Simulation summary

| formula | symmetry | case | method | remark | result |
|---|---|---|---|---|---|
| CoNi$_2$AlSi$_5$ | C2/c | - | r2SCAN | - | magnetic moment 0.00 μ_B/atom |
| Ga$_2$S$_5$(111) surface | C2/m | - | r2SCAN+rVV10 | perhaps lowered by a distortion | γ$_{surf}$ 0.20 J m-2 |
| Zr$_3$O(11-26) surface | R32 | - | r2SCAN | - | γ$_{surf}$ 1.81 J m-2 |
| ScNbO4 | C2/c | - | HSE06 | - | average volume per atom 10.9 Å³/atom |
| Zr$_5$As$_2$Te$_4$(20-1) surface | C2/m | - | r2SCAN | on (20−1), next to Zr | adsorption energy ΔE$_{ads}$ of H$_2$O dissociated into neighboring fragments, calculated with r2SCAN -0.55 eV |
| Li4Co3Ti3Nb2O16 | Cm | (010) surface | r2SCAN | on the second side of (010), C next to Co, H to O | adsorption energy ΔE$_{ads}$ of CH$_4$ dissociated into neighboring fragments, calculated with r2SCAN 0.88 eV |
| HgSn3SbP | P21/m | - | r2SCAN | - | modulus of rigidity 14 GPa; Young's modulus E 36 GPa |
| ordered Hf$_{1.5}$Ti$_{0.5}$N | Pm | - | r2SCAN | - | formation energy per atom -1.35 eV/atom |
| Cd$_3$PCl$_3$ | P-3m1 | - | HSE06 | - | computed lowest direct bandgap 3.08 eV |
| Sn$_{11}$ReO$_{24}$ | Pmmm | - | r2SCAN | - | magnetic moment 0.00 μ_B/atom |
| Pr$_3$P$_2$ | R-3m | - | r2SCAN+D4 | 4f moments left out | maximum atomic magnetic moment μ$_{max}$ 0.24 μB; volume magnetization μ$_{0M}$ 0.00 T; Fermi-level spin polarization magnitude 0.00 %; FM stabilisation energy against the most favourable competing order -12 meV per magnetic atom |
| Sc$_2$Mg$_2$Pd | I4/mmm | - | r2SCAN | - | formation energy per atom -0.39 eV/atom |
| La$_5$Ir$_2$Hg$_2$ | Cmce | - | r2SCAN | - | D$_{calc}$ 9.47 g/cc; energy above the convex hull of competing phases 36 meV atom⁻¹; cohesive energy of the solid 4.54 eV/atom; Fermi-level density of states 0.81 per eV per atom |
| AcGaO3 | Pm-3m | (100) surface | r2SCAN | - | γ$_{surf}$ 1.66 J m-2 |
| Pb$_8$Sn$_7$RuTe$_{16}$(11-1) surface | Cm | - | r2SCAN+rVV10 | - | γ$_{surf}$ 0.41 J m-2 |
| ordered ZnSnAs$_{1.5}$P$_{0.5}$(31-1) surface | C2 | - | r2SCAN+rVV10 | may be polar | γ$_{surf}$ 0.93 J m-2 |
| Bi$_4$O$_4$Se$_3$ | P4/mmm | - | r2SCAN+rVV10 | - | average volume per atom 19.4 Å³/atom |
| TaBe | Cmcm | (100) surface | r2SCAN | - | WF 4.10 eV |
| YNbN$_2$(110) surface | Pnma | - | r2SCAN | - | WF 3.14 eV |
| Ca$_2$PO$_3$N | Pnma | - | HSE06 | - | average volume per atom 12.4 Å³/atom |
| Ca$_2$LaSnN | P4/mmm | neutral point defect Vac$_{\mathrm{N}}$ | r2SCAN+rVV10 | - | change in net spin moment caused by a single vacancy 0.00 μB |
| Zr$_3$O$_2$ | R-3c | - | r2SCAN | - | weighted surface energy of the Wulff shape 1.70 J m-2; particle flatness (Wulff model) 1; elongation of the Wulff shape 1.05; Wadell sphericity of the Wulff polyhedron 0.95; nanoparticle formation energy (size 5 nm) -2.096 eV/atom |
| ordered Ge$_{0.125}$Si$_{0.875}$ | P-43m | - | a fit to the RPA's screening (on r2SCAN's bands) | - | range-separation parameter 1.22 Å⁻¹ |
| Sb4SeS2 | R-3m | (10-17) surface | optB88-vdW | - | γ$_{surf}$ 0.49 J m-2 |